Calculated properties

Q: What does DFT (PBEsol) give for orthorhombic ordered Mg0.25Zn0.75Se0.75Te0.25 (Amm2, #38) (-3% biaxial strain in the (001) plane) (remark: without LO-TO splitting)?
A: The highest-frequency Γ mode without LO–TO splitting is 303 cm^-1.

Q: What does PET-OMat-S (machine-learned potential) give for orthorhombic AlSc2N3 (Pmmm, #47)?
A: The volume is 11 Å^3/atom.

Task: estimate the r2SCAN+rVV10 result for monoclinic ordered HgGaS1.5Se0.5 (Cm, #8) (remark: without LO-TO splitting).
Answer: highest-frequency Γ mode without LO–TO splitting 349 cm^-1

Q: What does r2SCAN meta-GGA give for trigonal ordered Mg0.5Hg0.5S (P3m1, #156) (+2.25% uniaxial strain along [1-100])?
A: The volume is 24 Å^3/atom.

Task: estimate the PET-OMAD-S+D3(BJ) (machine-learned potential) result for monoclinic BiSb3S6 (Cm, #8) (at 0.5 GPa) (remark: without LO-TO splitting).
Answer: highest-frequency Γ mode without LO–TO splitting 295 cm^-1

Q: What does HSE06+D3 give for CaMgPCl (R-3m)?
A: The minimum optical phonon frequency ω_min at the Γ point (imaginary modes negative) is 69.98 cm^-1.

Q: What does vdW-DF3-opt1 give for rhombohedral Sn2MgPb2S5 (R-3m, #166) (remark: doubtful: it includes the strain energy of another functional's geometry)?
A: The formation energy from the elements is -0.8 eV per atom.

Q: What does DFT (PBEsol) give for LaCuAs (P63/mmc) (on the lattice of LaAgAs)?
A: The density of electronic states g(E) within roughly 0.2 eV on either side of the Fermi level is 0.923 states/eV per atom.

Task: estimate the DFT (PBEsol) result for rhombohedral InScCs2Br6 (R-3, #148).
Answer: volume 37 Å^3/atom

Task: estimate the HISS result for tetragonal CuLa2LiO2S2 (P-4m2, #115) (+1.6% biaxial strain in the (100) plane, other dimensions held).
Answer: calculated Eg^dir 3.721 eV

Q: What does HSE06 hybrid DFT give for trigonal Ga5InP5Sb (P3m1, #156) (+2.4% biaxial strain in the (0001) plane)?
A: The calculated Eg^dir is 0.354 eV, the energy relative to the unstrained structure is 13.46 meV per atom and the average in-plane normal stress (+ tensile, − compressive) is 3.825 GPa.

Task: estimate the MACE-MPA-0+D3(BJ) (machine-learned potential) result for rhombohedral CuNO3 (copper(I) nitrate) (R-3c, #167).
Answer: minimum optical phonon frequency ω_min at the Γ point (imaginary modes negative) 71.88 cm^-1

Task: estimate the r2SCAN meta-GGA result for monoclinic AgRbAsCl6 (C2, #5).
Answer: mass density 2.837 g/cm³, mean NN distance 2.496 Å, unit-cell parameter a 7.070 Å, cell length b 11.43 Å and conventional unit-cell parameter β 94.52 degrees

Q: What does optB88-vdW give for cubic AlCuPdRh (F-43m, #216)?
A: The minimum optical phonon frequency ω_min at the Γ point (imaginary modes negative) is 164.7 cm^-1.

Task: estimate the MACE-MPA-0 (machine-learned potential) result for hexagonal W3V2C2N3 (P-6m2, #187).
Answer: volume 10 Å^3/atom

Q: What does DFT (PBEsol) give for tetragonal YAsO2F2 (P-4m2, #115)?
A: The calculated Eg^dir is 2.436 eV.